At the DFT (r2SCAN) level, the (111) surface of La2NiOsO6 in P21/c shows an ionization energy of 4.3 eV.
At the hybrid DFT (HSE06) level, triiodoborane in P63/m, No. 176 shows a calculated least direct gap of 3.69 eV.